TiCoGe (10-10) [P6_3mc, #186], d_slab = 6.9 Å; LDA; mean density of states in a window of roughly ±0.2 eV centred on EF: 1.210 states/eV per atom
Ruddlesden-Popper Ba2ZrO4 [I4/mmm], Na substituting for Ba, 1 in 10; r2SCANh (remark: doubtful); total magnetic moment per cell: 1 μB
La2Pd2Pt2AgGa3 [I2_12_12_1, #24]; mBEEF (remark: doubtful: it includes the strain energy of another functional's geometry); energy of mixing ΔE_mix (reference states: La2Pd4AgGa3 and La2Pt4AgGa3, both in space group P-4m2): -8.768 meV atom⁻¹
Ta3Mo [P4/nmm, #129], neutral tantalum vacancy (next to 4 Mo and 10 Ta), calculated in a cell of 32 atoms; mBEEF; mean density of states in a window of roughly ±0.4 eV centred on EF: 1.096 states/eV per atom